With r2SCAN, we obtain for ZrNi (Pmma) a calculated electronic band gap of 0.0 eV. As measured, ZrNi (CrB type, Cmcm) has a band gap of 0 eV (a metal, no gap).